Computed values

We ran DFT-HSE06 on Zn2SiO4 (R-3) and found that its computed direct gap Eg^dir is 4.84 eV. Measurements on it find a band gap of 5.4 eV (willemite).
We ran DFT-HSE06 on ordered Ga0.5Al0.5Sb (I-42d, No. 122) and found that its computed VBM–CBM gap is 1.40 eV.
We ran r²SCAN+rVV10 with independent particles and r²SCAN+rVV10's gap, where absorption reaches 1 per μm on BiSBr (Pnma, No. 62) (remark: by direct transitions alone, 0.12 eV above the indirect gap) and found that its threshold energy hν for an absorption coefficient of 1 per micron is 2.31 eV.
We ran DFT-r2SCAN on Cs2Na3(CN2)2(N3) (P1, No. 1) and found that its mean atomic volume is 17.9 Å³ per atom.
We ran DFT-r2SCAN on LiBe3GaS5 (P1) and found that its crystal density is 2.69 g/cm^3 and its cohesive energy of the solid is 4.23 eV atom⁻¹.
When InCl (Fm-3m, No. 225) is calculated with DFT-HSE06, the computed direct gap Eg^dir is 1.92 eV.
When ordered InI0.5Br0.5 (Fm-3m, No. 225) is calculated with r²SCAN+rVV10, the enthalpy of formation is -0.57 eV atom⁻¹.
When NiPt3Be2 (Cmcm) is calculated with DFT-r2SCAN, the enthalpy of formation is -0.50 eV atom⁻¹.